Calculated properties

r²SCAN predicts that an As dangling bond (backed by two Ga and one In) near the interface of Al2O3 on In0.5Ga0.5As(110) (1.1 Å into the In0.5Ga0.5As from interface 2, the lower (110) face of In0.5Ga0.5As against Al2O3, total charge 0, reaction: As• + H2 → As-H + H) (remark: one path at one site in one model; the released atom ends up bonded, not free; the products have a lower arrangement; only H's modes are counted, with one too many at the saddle; not checked against measurements) has a zero-point energy contribution to the forward reaction barrier for hydrogen (¹H) of -0.072 eV, a zero-point energy correction to the forward activation energy, with deuterium of -0.051 eV, a ZPE(transition state) − ZPE(final state) for hydrogen of -0.029 eV, a zero-point contribution to the barrier of the back reaction with deuterium of -0.020 eV, a ZPE correction to ΔE$_{rxn}$ with ordinary hydrogen (protium) of -0.044 eV and a difference in zero-point energy between products and reactants, with deuterium of -0.031 eV.

r²SCAN gives a Si dangling bond (backed by two Si and one O) near the interface of HfO2 on Si(001) (0.6 Å into the Si from interface 2, the lower (001) face of Si against HfO2, total charge 0, reaction: Si-H + H′2 → Si-H′ + HH′) (remark: one path at one site in one model; the reactants have a lower arrangement; the products have a lower arrangement; only H's modes are counted; the same calculation in HSE06 missed its lab check) a zero-point energy contribution to the forward reaction barrier for hydrogen (¹H) of -0.046 eV, a zero-point energy correction to the forward activation energy, with deuterium of -0.033 eV, a ZPE(transition state) − ZPE(final state) for hydrogen of -0.111 eV, a zero-point contribution to the barrier of the back reaction with deuterium of -0.078 eV, a ZPE correction to ΔE$_{rxn}$ with ordinary hydrogen (protium) of 0.064 eV and a difference in zero-point energy between products and reactants, with deuterium of 0.046 eV.

r²SCAN gives an intact In–O bond close to the interface between amorphous SiO$_{2}$ and the amorphous InGaZnO$_{4}$ beneath it (model 2) (0.2 Å into the amorphous SiO2 from interface 2, total charge 0, reaction: In-O + H2 → In-H + H-O) (remark: one path at one site in one model; may include a change elsewhere in the stack; only H's modes are counted; not checked against measurements) a zero-point energy contribution to the forward reaction barrier for hydrogen (¹H) of 0.058 eV, a zero-point energy correction to the forward activation energy, with deuterium of 0.041 eV, a ZPE(transition state) − ZPE(final state) for hydrogen of -0.093 eV, a zero-point contribution to the barrier of the back reaction with deuterium of -0.066 eV, a ZPE correction to ΔE$_{rxn}$ with ordinary hydrogen (protium) of 0.151 eV and a difference in zero-point energy between products and reactants, with deuterium of 0.107 eV.

r²SCAN gives O-vacancy defect near the interface of an amorphous HfO$_{2}$ film on amorphous InGaZnO$_{4}$ (2.0 Å into the amorphous InGaZnO4 from interface 2, total charge 0, reaction: the O vacancy + H2 → 2 H on its cations) (remark: one path at one site in one model; only H's modes are counted; not checked against measurements) a zero-point energy contribution to the forward reaction barrier for hydrogen (¹H) of -0.095 eV, a zero-point energy correction to the forward activation energy, with deuterium of -0.067 eV, a ZPE(transition state) − ZPE(final state) for hydrogen of -0.038 eV, a zero-point contribution to the barrier of the back reaction with deuterium of -0.027 eV, a ZPE correction to ΔE$_{rxn}$ with ordinary hydrogen (protium) of -0.057 eV and a difference in zero-point energy between products and reactants, with deuterium of -0.040 eV.

r²SCAN gives an O vacancy near the interface between monoclinic HfO$_{2}$(001) and amorphous SiO$_{2}$, HfO$_{2}$ on top (1.5 Å into the monoclinic HfO2 from interface 1, total charge +2, reaction: H in the O vacancy + H on a nearby anion → the vacancy + H2) (remark: one path at one site in one model; only H's modes are counted; not checked against measurements) a zero-point energy contribution to the forward reaction barrier for hydrogen (¹H) of -0.083 eV, a zero-point energy correction to the forward activation energy, with deuterium of -0.059 eV, a ZPE(transition state) − ZPE(final state) for hydrogen of -0.007 eV, a zero-point contribution to the barrier of the back reaction with deuterium of -0.005 eV, a ZPE correction to ΔE$_{rxn}$ with ordinary hydrogen (protium) of -0.077 eV and a difference in zero-point energy between products and reactants, with deuterium of -0.054 eV.

r²SCAN predicts that an N-Si2 dangling bond near the polar GaN/Si$_{3}$N$_{4}$ interfaces (2.4 Å into the amorphous Si3N4 from interface 2, the N face, (000-1), of GaN against Si3N4, total charge 0, reaction: N-H + H′2 → N-H′ + HH′) (remark: one path at one site in one model; an end point may not be fully relaxed; more than one step, with one saddle converged; the path dips below its start; only H's modes are counted; not checked against measurements) has a zero-point energy contribution to the forward reaction barrier for hydrogen (¹H) of -0.027 eV, a zero-point energy correction to the forward activation energy, with deuterium of -0.019 eV, a ZPE(transition state) − ZPE(final state) for hydrogen of -0.027 eV, a zero-point contribution to the barrier of the back reaction with deuterium of -0.019 eV, a ZPE correction to ΔE$_{rxn}$ with ordinary hydrogen (protium) of 0.000 eV and a difference in zero-point energy between products and reactants, with deuterium of 0.000 eV.

r²SCAN predicts that an As atom with a dangling bond and two back bonds to Ga near the boundary between Al$_{2}$O$_{3}$ and As-terminated (001) GaAs (0.7 Å into the GaAs from interface 1, the upper As-terminated (001) face of GaAs against Al2O3, total charge 0, reaction: As-H → bare As + H in a nearby bond) (remark: one path at one site in one model; the bonds that change differ from those named; only H's modes are counted; not checked against measurements) has a zero-point energy contribution to the forward reaction barrier for hydrogen (¹H) of -0.093 eV, a zero-point energy correction to the forward activation energy, with deuterium of -0.066 eV, a ZPE(transition state) − ZPE(final state) for hydrogen of -0.097 eV, a zero-point contribution to the barrier of the back reaction with deuterium of -0.068 eV, a ZPE correction to ΔE$_{rxn}$ with ordinary hydrogen (protium) of 0.004 eV and a difference in zero-point energy between products and reactants, with deuterium of 0.003 eV.

r²SCAN gives a regular Hf-O bond near the interface of amorphous HfO2 on amorphous In3GaZn2O8 (1.7 Å into the amorphous HfO2 from interface 1, total charge 0, reaction: among the atoms of Hf-O + H2, a step that breaks Zn-O and H-H and forms In-H, Zn-O and O-H) (remark: one path at one site in one model; a more direct path may be much lower; only H's modes are counted; not checked against measurements) a zero-point energy contribution to the forward reaction barrier for hydrogen (¹H) of -0.035 eV, a zero-point energy correction to the forward activation energy, with deuterium of -0.025 eV, a ZPE(transition state) − ZPE(final state) for hydrogen of -0.091 eV, a zero-point contribution to the barrier of the back reaction with deuterium of -0.064 eV, a ZPE correction to ΔE$_{rxn}$ with ordinary hydrogen (protium) of 0.056 eV and a difference in zero-point energy between products and reactants, with deuterium of 0.039 eV.

r²SCAN predicts that a regular Si-O bond near the interface of SiO2 on the polar faces of 4H-SiC (0.1 Å into the amorphous SiO2 from interface 1, the Si face, (0001), of 4H-SiC against SiO2, total charge 0, reaction: Si-O + H2O → Si-OH + H-O) (remark: one path at one site in one model; the bonds that change differ from those named; more than one step, with one saddle converged; only H's modes are counted, with one too many at the saddle; not checked against measurements) has a zero-point energy contribution to the forward reaction barrier for hydrogen (¹H) of 0.040 eV, a zero-point energy correction to the forward activation energy, with deuterium of 0.028 eV, a ZPE(transition state) − ZPE(final state) for hydrogen of 0.011 eV, a zero-point contribution to the barrier of the back reaction with deuterium of 0.008 eV, a ZPE correction to ΔE$_{rxn}$ with ordinary hydrogen (protium) of 0.029 eV and a difference in zero-point energy between products and reactants, with deuterium of 0.021 eV.

r²SCAN gives a Si dangling bond (backed by three Si) near the interface of SiO2 on Si0.75Ge0.25(001) strained to Si (0.8 Å into the Si0.75Ge0.25 from interface 2, total charge 0, reaction: Si• + HF → Si-F + H) (remark: one path at one site in one model; the released atom ends up bonded, not free; the products have a lower arrangement; only H's modes are counted; not checked against measurements) a zero-point energy contribution to the forward reaction barrier for hydrogen (¹H) of -0.182 eV, a zero-point energy correction to the forward activation energy, with deuterium of -0.129 eV, a ZPE(transition state) − ZPE(final state) for hydrogen of -0.065 eV, a zero-point contribution to the barrier of the back reaction with deuterium of -0.046 eV, a ZPE correction to ΔE$_{rxn}$ with ordinary hydrogen (protium) of -0.117 eV and a difference in zero-point energy between products and reactants, with deuterium of -0.083 eV.

r²SCAN gives defect-free O site near the all-amorphous interface of Al$_{2}$O$_{3}$ on InGa$_{3}$Zn$_{2}$O$_{8}$ (2.4 Å into the amorphous InGa3Zn2O8 from interface 1, total charge +1, reaction: O-H → H on another O, sought towards the channel's middle) (remark: one path at one site in one model; the start is hardly a minimum; only H's modes are counted, with one too many at the saddle; not checked against measurements) a zero-point energy contribution to the forward reaction barrier for hydrogen (¹H) of -0.089 eV, a zero-point energy correction to the forward activation energy, with deuterium of -0.063 eV, a ZPE(transition state) − ZPE(final state) for hydrogen of -0.107 eV, a zero-point contribution to the barrier of the back reaction with deuterium of -0.076 eV, a ZPE correction to ΔE$_{rxn}$ with ordinary hydrogen (protium) of 0.018 eV and a difference in zero-point energy between products and reactants, with deuterium of 0.013 eV.

r²SCAN gives an O3≡Ge• dangling bond near the GeO$_{2}$/Ge(001) interface (3.7 Å into the amorphous GeO2 from interface 2, total charge 0, reaction: Ge-H + H2O → Ge-OH + H2) (remark: one path at one site in one model; the products have a lower arrangement; only H's modes are counted; not checked against measurements) a zero-point energy contribution to the forward reaction barrier for hydrogen (¹H) of -0.160 eV, a zero-point energy correction to the forward activation energy, with deuterium of -0.113 eV, a ZPE(transition state) − ZPE(final state) for hydrogen of -0.004 eV, a zero-point contribution to the barrier of the back reaction with deuterium of -0.003 eV, a ZPE correction to ΔE$_{rxn}$ with ordinary hydrogen (protium) of -0.156 eV and a difference in zero-point energy between products and reactants, with deuterium of -0.111 eV.

r²SCAN gives O-vacancy defect near the interface of an amorphous Al$_{2}$O$_{3}$ film on amorphous SiO$_{2}$ (1.2 Å into the amorphous Al2O3 from interface 1, total charge +1, reaction: H in the O vacancy → the vacancy + H on a nearby anion) (remark: one path at one site in one model; an end point may not be fully relaxed; may include a change elsewhere in the stack; only H's modes are counted; not checked against measurements) a zero-point energy contribution to the forward reaction barrier for hydrogen (¹H) of -0.052 eV, a zero-point energy correction to the forward activation energy, with deuterium of -0.037 eV, a ZPE(transition state) − ZPE(final state) for hydrogen of -0.135 eV, a zero-point contribution to the barrier of the back reaction with deuterium of -0.095 eV, a ZPE correction to ΔE$_{rxn}$ with ordinary hydrogen (protium) of 0.083 eV and a difference in zero-point energy between products and reactants, with deuterium of 0.059 eV.

r²SCAN+rVV10 predicts that an S vacancy near the interface of amorphous Al2O3 on monolayer MoS2 (1.5 Å into the monolayer MoS2 from interface 1, total charge +1, reaction: H in the S vacancy → the vacancy + H on a nearby anion) (remark: one path at one site in one model; only H's modes are counted; not checked against measurements) has a zero-point energy contribution to the forward reaction barrier for hydrogen (¹H) of 0.010 eV, a zero-point energy correction to the forward activation energy, with deuterium of 0.007 eV, a ZPE(transition state) − ZPE(final state) for hydrogen of -0.135 eV, a zero-point contribution to the barrier of the back reaction with deuterium of -0.096 eV, a ZPE correction to ΔE$_{rxn}$ with ordinary hydrogen (protium) of 0.146 eV and a difference in zero-point energy between products and reactants, with deuterium of 0.103 eV.

r²SCAN predicts that an O vacancy near the interface of nitrided SiO2 on Si(001) (1.1 Å into the Si from interface 1, total charge 0, reaction: Si-Si + H2 → Si-H + H-Si) (remark: one path at one site in one model; only H's modes are counted; not checked against measurements) has a zero-point energy contribution to the forward reaction barrier for hydrogen (¹H) of -0.084 eV, a zero-point energy correction to the forward activation energy, with deuterium of -0.060 eV, a ZPE(transition state) − ZPE(final state) for hydrogen of -0.125 eV, a zero-point contribution to the barrier of the back reaction with deuterium of -0.089 eV, a ZPE correction to ΔE$_{rxn}$ with ordinary hydrogen (protium) of 0.041 eV and a difference in zero-point energy between products and reactants, with deuterium of 0.029 eV.

r²SCAN predicts that V_O near the Al$_{2}$O$_{3}$/Al$_{0.25}$Ga$_{0.75}$N(0001) interface (1.1 Å into the amorphous Al2O3 from interface 2, the N face, (000-1), of Al0.25Ga0.75N against Al2O3, total charge +1, reaction: H in the O vacancy → the vacancy + H on a nearby anion) (remark: one path at one site in one model; the products have a lower arrangement; only H's modes are counted; not checked against measurements) has a zero-point energy contribution to the forward reaction barrier for hydrogen (¹H) of -0.079 eV, a zero-point energy correction to the forward activation energy, with deuterium of -0.056 eV, a ZPE(transition state) − ZPE(final state) for hydrogen of -0.175 eV, a zero-point contribution to the barrier of the back reaction with deuterium of -0.124 eV, a ZPE correction to ΔE$_{rxn}$ with ordinary hydrogen (protium) of 0.096 eV and a difference in zero-point energy between products and reactants, with deuterium of 0.068 eV.

r²SCAN gives Si dangling bond with two Si and one O back bonds near the Si(001)/Al$_{2}$O$_{3}$ interface (0.6 Å into the Si from interface 1, the upper (001) face of Si against Al2O3, total charge 0, reaction: Si-H → H in one of that atom's back bonds) (remark: one path at one site in one model; only H's modes are counted, with one too many at the saddle; the same calculation in HSE06 missed its lab check) a zero-point energy contribution to the forward reaction barrier for hydrogen (¹H) of -0.049 eV, a zero-point energy correction to the forward activation energy, with deuterium of -0.035 eV, a ZPE(transition state) − ZPE(final state) for hydrogen of -0.019 eV, a zero-point contribution to the barrier of the back reaction with deuterium of -0.014 eV, a ZPE correction to ΔE$_{rxn}$ with ordinary hydrogen (protium) of -0.030 eV and a difference in zero-point energy between products and reactants, with deuterium of -0.021 eV.

r²SCAN predicts that a Si dangling bond (backed by two Si and one Ge) near the interface of HfO2/SiO2 on Si0.75Ge0.25(001) strained to Si (0.4 Å into the Si0.75Ge0.25 from interface 1, the upper (001) face of Si0.75Ge0.25 against SiO2, total charge +1, reaction: Si-H → bare Si + H in a nearby bond) (remark: one path at one site in one model; the products have a lower arrangement; only H's modes are counted; the same calculation in HSE06 missed its lab check) has a zero-point energy contribution to the forward reaction barrier for hydrogen (¹H) of -0.070 eV, a zero-point energy correction to the forward activation energy, with deuterium of -0.050 eV, a ZPE(transition state) − ZPE(final state) for hydrogen of -0.082 eV, a zero-point contribution to the barrier of the back reaction with deuterium of -0.058 eV, a ZPE correction to ΔE$_{rxn}$ with ordinary hydrogen (protium) of 0.012 eV and a difference in zero-point energy between products and reactants, with deuterium of 0.008 eV.

r²SCAN gives near-interface regular Zn–O bond, a-HfO$_{2}$ on a-InGaZn$_{4}$O$_{7}$ (1.9 Å into the amorphous InGaZn4O7 from interface 2, total charge 0, reaction: Zn-O + H2O → Zn-OH + H-O) (remark: one path at one site in one model; only H's modes are counted; not checked against measurements) a zero-point energy contribution to the forward reaction barrier for hydrogen (¹H) of -0.017 eV, a zero-point energy correction to the forward activation energy, with deuterium of -0.012 eV, a ZPE(transition state) − ZPE(final state) for hydrogen of -0.005 eV, a zero-point contribution to the barrier of the back reaction with deuterium of -0.003 eV, a ZPE correction to ΔE$_{rxn}$ with ordinary hydrogen (protium) of -0.013 eV and a difference in zero-point energy between products and reactants, with deuterium of -0.009 eV.

r²SCAN predicts that V_O near the Al$_{2}$O$_{3}$/GaN(0001) interface (1.1 Å into the amorphous Al2O3 from interface 2, the N face, (000-1), of GaN against Al2O3, total charge 0, reaction: among the atoms of the O vacancy + H2, a step that breaks O-Al, Al-O, Al-Al, Al-H and O-H and forms Al-O, Al-H, Al-H, Al-O, Al-H, Al-O and Al-H) (remark: one path at one site in one model; a more direct path may be much lower; the start differs between HSE06 and r2SCAN; only H's modes are counted; not checked against measurements) has a zero-point energy contribution to the forward reaction barrier for hydrogen (¹H) of -0.102 eV, a zero-point energy correction to the forward activation energy, with deuterium of -0.072 eV, a ZPE(transition state) − ZPE(final state) for hydrogen of -0.047 eV, a zero-point contribution to the barrier of the back reaction with deuterium of -0.034 eV, a ZPE correction to ΔE$_{rxn}$ with ordinary hydrogen (protium) of -0.054 eV and a difference in zero-point energy between products and reactants, with deuterium of -0.038 eV.

r²SCAN gives a vacant oxygen site near the boundary between amorphous Al$_{2}$O$_{3}$ and the ($\bar{2}$01) face of β-phase Ga$_{2}$O$_{3}$ (1.1 Å into the β-Ga2O3 from interface 1, total charge +1, reaction: H in the O vacancy → the vacancy + H on a nearby anion) (remark: one path at one site in one model; the products have a lower arrangement; only H's modes are counted; not checked against measurements) a zero-point energy contribution to the forward reaction barrier for hydrogen (¹H) of -0.064 eV, a zero-point energy correction to the forward activation energy, with deuterium of -0.045 eV, a ZPE(transition state) − ZPE(final state) for hydrogen of -0.164 eV, a zero-point contribution to the barrier of the back reaction with deuterium of -0.116 eV, a ZPE correction to ΔE$_{rxn}$ with ordinary hydrogen (protium) of 0.100 eV and a difference in zero-point energy between products and reactants, with deuterium of 0.071 eV.

r²SCAN gives a Si dangling bond back-bonded to three Si atoms near the HfSiO$_{4}$/Si(001) interface (0.5 Å into the Si from interface 2, the lower (001) face of Si against HfSiO4, total charge +1, reaction: Si-H + H on an anion → bare Si + H2) (remark: one path at one site in one model; the H2 is bound to the site; the end is hardly a minimum; the reactants have a lower arrangement; only H's modes are counted, with one too many at the saddle; the same calculation in HSE06 missed its lab check) a zero-point energy contribution to the forward reaction barrier for hydrogen (¹H) of -0.137 eV, a zero-point energy correction to the forward activation energy, with deuterium of -0.097 eV, a ZPE(transition state) − ZPE(final state) for hydrogen of 0.003 eV, a zero-point contribution to the barrier of the back reaction with deuterium of 0.002 eV, a ZPE correction to ΔE$_{rxn}$ with ordinary hydrogen (protium) of -0.140 eV and a difference in zero-point energy between products and reactants, with deuterium of -0.099 eV.

r²SCAN gives a Si dangling bond (backed by three O) near the interface of SiO2 on Si0.5Ge0.5(001) strained to Si (3.6 Å into the amorphous SiO2 from interface 2, total charge 0, reaction: Si• + HF → Si-F + H) (remark: one path at one site in one model; the released atom ends up bonded, not free; more than one step, with one saddle converged; only H's modes are counted; not checked against measurements) a zero-point energy contribution to the forward reaction barrier for hydrogen (¹H) of -0.182 eV, a zero-point energy correction to the forward activation energy, with deuterium of -0.129 eV, a ZPE(transition state) − ZPE(final state) for hydrogen of -0.119 eV, a zero-point contribution to the barrier of the back reaction with deuterium of -0.084 eV, a ZPE correction to ΔE$_{rxn}$ with ordinary hydrogen (protium) of -0.063 eV and a difference in zero-point energy between products and reactants, with deuterium of -0.045 eV.

r²SCAN gives a V_O defect in the vicinity of the interface between a-Al$_{2}$O$_{3}$ and the (11$\bar{2}$0) surface of ZnO (2.3 Å into the ZnO from interface 1, total charge +1, reaction: H in the O vacancy → the vacancy + H on a nearby anion) (remark: one path at one site in one model; the products have a lower arrangement; only H's modes are counted; not checked against measurements) a zero-point energy contribution to the forward reaction barrier for hydrogen (¹H) of -0.035 eV, a zero-point energy correction to the forward activation energy, with deuterium of -0.025 eV, a ZPE(transition state) − ZPE(final state) for hydrogen of -0.173 eV, a zero-point contribution to the barrier of the back reaction with deuterium of -0.122 eV, a ZPE correction to ΔE$_{rxn}$ with ordinary hydrogen (protium) of 0.138 eV and a difference in zero-point energy between products and reactants, with deuterium of 0.098 eV.

r²SCAN gives a regular O atom near the interface of amorphous Al2O3 on amorphous InGaZnO4 (5.1 Å into the amorphous Al2O3 from interface 2, total charge +1, reaction: O-H → H on another O, sought towards the channel's middle) (remark: one path at one site in one model; only H's modes are counted, with one too many at the saddle; not checked against measurements) a zero-point energy contribution to the forward reaction barrier for hydrogen (¹H) of -0.103 eV, a zero-point energy correction to the forward activation energy, with deuterium of -0.073 eV, a ZPE(transition state) − ZPE(final state) for hydrogen of -0.084 eV, a zero-point contribution to the barrier of the back reaction with deuterium of -0.059 eV, a ZPE correction to ΔE$_{rxn}$ with ordinary hydrogen (protium) of -0.019 eV and a difference in zero-point energy between products and reactants, with deuterium of -0.014 eV.

r²SCAN predicts that a Ge dangling bond (backed by two Ge and one Si) near the interface of SiO2 on relaxed Si0.25Ge0.75(001) (0.5 Å into the Si0.25Ge0.75 from interface 2, total charge 0, reaction: Ge-H → bare Ge + H in a nearby bond) (remark: one path at one site in one model; the products have a lower arrangement; only H's modes are counted; the same calculation in HSE06 missed its lab check) has a zero-point energy contribution to the forward reaction barrier for hydrogen (¹H) of -0.056 eV, a zero-point energy correction to the forward activation energy, with deuterium of -0.040 eV, a ZPE(transition state) − ZPE(final state) for hydrogen of -0.072 eV, a zero-point contribution to the barrier of the back reaction with deuterium of -0.051 eV, a ZPE correction to ΔE$_{rxn}$ with ordinary hydrogen (protium) of 0.016 eV and a difference in zero-point energy between products and reactants, with deuterium of 0.011 eV.

r²SCAN predicts that an N dangling bond (backed by three Ga) near the interface of Al$_{2}$SiO$_{5}$ on GaN(0001) (1.1 Å into the GaN from interface 2, the N face, (000-1), of GaN against Al2SiO5, total charge +1, reaction: among the atoms of N-H + H on an anion, a step that breaks N-H, Al-O, O-H, O-Al, Al-O and Al-O and forms N-H, Al-O, O-Al, Al-O, O-Al and O-H) (remark: one path at one site in one model; a more direct path may be much lower; an end point may not be fully relaxed; more than one step, with one saddle converged; the path dips below its start; only H's modes are counted; not checked against measurements) has a zero-point energy contribution to the forward reaction barrier for hydrogen (¹H) of -0.157 eV, a zero-point energy correction to the forward activation energy, with deuterium of -0.111 eV, a ZPE(transition state) − ZPE(final state) for hydrogen of -0.160 eV, a zero-point contribution to the barrier of the back reaction with deuterium of -0.114 eV, a ZPE correction to ΔE$_{rxn}$ with ordinary hydrogen (protium) of 0.003 eV and a difference in zero-point energy between products and reactants, with deuterium of 0.002 eV.

r²SCAN gives defect-free O site near the all-amorphous interface of Al$_{2}$O$_{3}$ on In$_{3}$GaZn$_{2}$O$_{8}$ (0.4 Å into the amorphous Al2O3 from interface 1, total charge +1, reaction: O-H → H on another O, sought towards the channel's middle) (remark: one path at one site in one model; only H's modes are counted, with one too many at the saddle; not checked against measurements) a zero-point energy contribution to the forward reaction barrier for hydrogen (¹H) of -0.112 eV, a zero-point energy correction to the forward activation energy, with deuterium of -0.080 eV, a ZPE(transition state) − ZPE(final state) for hydrogen of -0.131 eV, a zero-point contribution to the barrier of the back reaction with deuterium of -0.092 eV, a ZPE correction to ΔE$_{rxn}$ with ordinary hydrogen (protium) of 0.018 eV and a difference in zero-point energy between products and reactants, with deuterium of 0.013 eV.

r²SCAN predicts that a Si dangling bond (backed by two N and one O) near the interface of Si4O5N2 on Si(001) (4.1 Å into the amorphous Si4O5N2 from interface 1, total charge 0, reaction: Si-H + HF → Si-F + H2) (remark: one path at one site in one model; an end point may not be fully relaxed; more than one step, with one saddle converged; the products have a lower arrangement; only H's modes are counted; not checked against measurements) has a zero-point energy contribution to the forward reaction barrier for hydrogen (¹H) of -0.111 eV, a zero-point energy correction to the forward activation energy, with deuterium of -0.078 eV, a ZPE(transition state) − ZPE(final state) for hydrogen of 0.062 eV, a zero-point contribution to the barrier of the back reaction with deuterium of 0.044 eV, a ZPE correction to ΔE$_{rxn}$ with ordinary hydrogen (protium) of -0.172 eV and a difference in zero-point energy between products and reactants, with deuterium of -0.122 eV.

r²SCAN gives an O vacancy near the interface of amorphous ZrO2 on amorphous SiO2 (0.3 Å into the amorphous ZrO2 from interface 1, total charge +2, reaction: H in the O vacancy + H on a nearby anion → the vacancy + H2) (remark: one path at one site in one model; the reactants have a lower arrangement; only H's modes are counted; not checked against measurements) a zero-point energy contribution to the forward reaction barrier for hydrogen (¹H) of -0.148 eV, a zero-point energy correction to the forward activation energy, with deuterium of -0.104 eV, a ZPE(transition state) − ZPE(final state) for hydrogen of -0.004 eV, a zero-point contribution to the barrier of the back reaction with deuterium of -0.003 eV, a ZPE correction to ΔE$_{rxn}$ with ordinary hydrogen (protium) of -0.144 eV and a difference in zero-point energy between products and reactants, with deuterium of -0.102 eV.

r²SCAN predicts that Ge dangling bond with two Ge and one O back bonds near the Ge(001)/SiO$_{2}$ interface (0.6 Å into the Ge from interface 1, total charge 0, reaction: Ge• + H2O → Ge-OH + H) (remark: one path at one site in one model; the bonds that change differ from those named; the released atom ends up bonded, not free; the reactants have a lower arrangement; only H's modes are counted; not checked against measurements) has a zero-point energy contribution to the forward reaction barrier for hydrogen (¹H) of -0.207 eV, a zero-point energy correction to the forward activation energy, with deuterium of -0.147 eV, a ZPE(transition state) − ZPE(final state) for hydrogen of -0.084 eV, a zero-point contribution to the barrier of the back reaction with deuterium of -0.059 eV, a ZPE correction to ΔE$_{rxn}$ with ordinary hydrogen (protium) of -0.123 eV and a difference in zero-point energy between products and reactants, with deuterium of -0.087 eV.

r²SCAN gives a regular O atom near the interface of amorphous HfO2 on amorphous InGa3Zn2O8 (1.7 Å into the amorphous InGa3Zn2O8 from interface 2, total charge +1, reaction: O-H → H on another O, sought towards the channel's middle) (remark: one path at one site in one model; only H's modes are counted, with one too many at the saddle; not checked against measurements) a zero-point energy contribution to the forward reaction barrier for hydrogen (¹H) of -0.072 eV, a zero-point energy correction to the forward activation energy, with deuterium of -0.051 eV, a ZPE(transition state) − ZPE(final state) for hydrogen of -0.078 eV, a zero-point contribution to the barrier of the back reaction with deuterium of -0.055 eV, a ZPE correction to ΔE$_{rxn}$ with ordinary hydrogen (protium) of 0.005 eV and a difference in zero-point energy between products and reactants, with deuterium of 0.004 eV.